First-principles data

With Boltzmann equation in r2SCAN+U, we obtain for La₄MgMo₂O₁₂ (P1̄) a coherence fraction κC/κL at room temperature (r2SCAN+U, BTE) of 18.16 % and an average frequency-normalised phonon broadening at room temperature from r2SCAN+U Boltzmann transport calculations of 4.00 %.
Calculations on CaCoTi(PO₄)₃ (R3c) with Boltzmann equation in r2SCAN+U yield a coherence fraction κC/κL at room temperature (r2SCAN+U, BTE) of 39.48 % and an average frequency-normalised phonon broadening at room temperature from r2SCAN+U Boltzmann transport calculations of 3.97 %.
Calculations on tetragonal spinel CuCr₂O₄ with Boltzmann equation in r2SCAN+U yield a coherence fraction κC/κL at room temperature (r2SCAN+U, BTE) of 7.65 % and a mean fractional phonon linewidth ⟨Γ/ω⟩ at room temperature from r²SCAN+U of 2.6 %.
Calculations on Sr₂CuTeO₆ (I4/m) with Boltzmann equation in r2SCAN+U yield a coherence fraction κC/κL at room temperature (r2SCAN+U, BTE) of 12.56 % and an average frequency-normalised phonon broadening at room temperature from r2SCAN+U Boltzmann transport calculations of 4.03 %.
Calculations on Mg₂Ge₃O₈ (P6₃mc) with Boltzmann equation in r2SCAN+U yield a coherence fraction κC/κL at room temperature (r2SCAN+U, BTE) of 4.12 %, a r2SCAN+U Boltzmann-transport phonon thermal conductivity anisotropy factor (highest/lowest direction) at room temperature of 1.57, a r2SCAN+U BTE phonon thermal conductivity κph in the direction of poorest heat conduction at room temperature of 9.85 W/m·K, an average frequency-normalised phonon broadening at room temperature from r2SCAN+U Boltzmann transport calculations of 1.31 % and a mean phonon thermal conductivity κph at room temperature calculated using r2SCAN with a Hubbard U correction of 13.6 W/m·K.
Calculations on CaMo₂O₄ (Fd3̄m) with Boltzmann equation in r2SCAN+U yield a coherence fraction κC/κL at room temperature (r2SCAN+U, BTE) of 4.00 % and an average frequency-normalised phonon broadening at room temperature from r2SCAN+U Boltzmann transport calculations of 0.80 %.
Calculations on Ni5O8 (R-3m) with Boltzmann equation in r2SCAN+U yield a coherence fraction κC/κL at room temperature (r2SCAN+U, BTE) of 1.00 % and an average frequency-normalised phonon broadening at room temperature from r2SCAN+U Boltzmann transport calculations of 0.70 %.
Calculations on Ba4Mn3O10 (Cmce) with Boltzmann equation in r2SCAN+U yield a coherence fraction κC/κL at room temperature (r2SCAN+U, BTE) of 13.00 % and a mean fractional phonon linewidth ⟨Γ/ω⟩ at room temperature from r²SCAN+U of 1.9 %.